Zn3SiGe2P6 (space group C2) by r2SCAN-L (remark: doubtful: it includes the strain energy of another functional's geometry) → mixing energy relative to ZnGeP₂ and ZnSiP₂ in the P4̄m2 structure -0.429 meV/atom
(101)-oriented ordered In₀.₅Ga₀.₅Te surface (space group I4/mcm, No. 140), 5.2 Å film by r2SCAN (remark: doubtful: it includes the strain energy of another functional's geometry) → surface energy per unit area 0.14 J/m^2
(100)-oriented BaI₄ surface (space group P1̄, No. 2), 17.2 Å film by MS1 → calculated energy gap 1.84 eV
(112̄0)-oriented Ta₂MoCrN₄ surface (space group P6̄m2, No. 187), 4.2 Å film by PBEsol → work function φ 3.87 eV
Mn3Ni (space group I4/mmm), (100) surface, 5.2 Å film by PBEsol+DMFT → largest long-lived d-shell local moment in the paramagnetic state 3.310 μ_B, max. instantaneous d moment 3.521 μ_B
ScTiAl₆ (space group P4/mmm, No. 123), Ga_Al (next to 8 Al, 2 Sc and 2 Ti), 1 in 24 by LDA (remark: doubtful: it includes the strain energy of another functional's geometry) → energy of substitution -0.05 eV
Zr6RhSn (space group Pm-3), neutral Rh vacancy, 32-atom cell by HISS → average DOS within approximately ±0.4 eV of the Fermi level 0.818 states/eV per atom
(001)-oriented Au₆Cu₅ surface (space group Immm, No. 71), 11.8 Å film by PBEsol → work function φ 5.00 eV
In2Ga5Sb7 (space group R3m), neutral Ga vacancy (site 4 of 5), 42-atom cell, from the pure elements by LDA (remark: doubtful: it includes the strain energy of another functional's geometry) → defect formation energy 2.41 eV
ScAgSn (space group P63mc) by r2SCAN → average DOS within approximately ±0.4 eV of the Fermi level 0.280 states/eV per atom
CaMgAl (space group P6̄2m, No. 189) by PBEsol → average DOS within approximately ±0.4 eV of the Fermi level 0.538 states/eV per atom
Cr₂₃C₆ (space group Fm3̄m, No. 225), Mo_Cr (3-fold site), 1 in 23 by MS-B86bl → average DOS within approximately ±0.4 eV of the Fermi level 0.775 states/eV per atom
Ta2PtAl3 (space group R-3m), neutral Pt-on-Al antisite, 24-atom cell by HSE06 → average DOS within approximately ±0.4 eV of the Fermi level 0.419 states/eV per atom
B1 scandium arsenide by LDA → average DOS within approximately ±0.2 eV of the Fermi level 0.141 states/eV per atom
Mo₂Al₂B₇C (space group Fmm2, No. 42), close pair by HISS (remark: doubtful: it includes the strain energy of another functional's geometry) → energy of the pair relative to the two isolated defects 0.596 eV
Ca2CoPt3Si4 (space group P-4m2), neutral Ca interstitial, 30-atom cell by PBEsol+DMFT → largest long-lived d-shell local moment in the paramagnetic state 0.256 μ_B, max. instantaneous d moment 1.387 μ_B
tetragonal Pt₃Al (space group P4/mbm, No. 127), Si_Pt (site 3 of 3), 1 in 24 by SevenNet-l3i5 (machine-learned potential) → energy of substitution -0.39 eV
Sr2Pd (space group I4/mcm) by PET-MAD-S 1.6 (machine-learned potential) → atomic volume 33.5 Å^3/atom
Hf₃S₂Se₃Te (space group Cm, No. 8), neutral Te_S (site 2 of 2), 27-atom cell by r2SCAN+D3(BJ) → average nearest-neighbor outward relaxation at the defect site 0.062 Å, largest displacement of a host atom 0.064 Å
InAl3AsSb3 (space group P1), neutral Al vacancy (site 3 of 3), 32-atom cell by r2SCAN → average nearest-neighbor outward relaxation at the defect site -0.170 Å, largest displacement of a host atom 0.303 Å
Hf₂PdSi₂ (space group Immm, No. 71), Al_Si, 1 in 16 by HSE06 → energy of substitution 0.96 eV
In₂SnGeGa₂Te₆ (space group Amm2, No. 38) by BEEF-vdW → atomic volume 31.1 Å^3/atom
CuHg₂AlSe₄ (space group I4̄, No. 82) by r2SCAN → incompressibility 59 GPa
Ti₃TaGa₂N₂ (space group P3m1, No. 156), Sn_Ga (next to 6 Ga and 6 Ti), 1 in 8 by WC → average DOS within approximately ±0.4 eV of the Fermi level 0.463 states/eV per atom
K₂FeRuS₆ (space group R3m, No. 160) by WC (remark: doubtful: it includes the strain energy of another functional's geometry) → enthalpy of formation -0.60 eV atom⁻¹
La₄In₂O (space group I4/mmm, No. 139) by PBEsol → C33 67.13 GPa, C44 7.53 GPa, Hill-averaged Poisson ratio 0.360, longitudinal sound velocity vl (polycrystalline) 3.484 km s⁻¹, vt (polycrystal) 1.631 km s⁻¹, Debye temperature (elastic) 178.5 K
ZrSn₂Se₆ (space group P3̄m1, No. 164), Cl_Se (site 3 of 3), 1 in 24 by r2SCAN+rVV10 (remark: doubtful: it includes the strain energy of another functional's geometry) → energy of substitution -0.67 eV
Ni₂GaO₄ (space group I4₁/amd, No. 141), Cu_Ni, 1 in 8 by PBEsol (remark: doubtful) → average DOS within approximately ±0.4 eV of the Fermi level 0.484 states/eV per atom, spin polarization near the Fermi level 84.23 %, total spin moment per cell 9 μ_B, maximum local spin moment 1.205 μ_B
Ba₂MgAu₃Zn₄ (space group P4̄m2, No. 115), Mn_Mg, 1 in 4 by SevenNet-0 (machine-learned potential) → energy of substitution 1.18 eV
Sc10In3Sb3 (space group P-62m), neutral In vacancy, 32-atom cell, from the pure elements by PBEsol → defect formation energy 2.58 eV
Li₂BaAs₂ (space group I4/mmm, No. 139) by HSE06 → calculated widest band gap in the vicinity of the Fermi level 0.607 eV, calculated ε(lowest unoccupied) − ε(highest occupied) 0.607 eV
(110)-oriented Mg₂AuAg surface (space group Fm3̄m, No. 225), 11.5 Å film by PBEsol → surface energy per unit area 0.98 J/m^2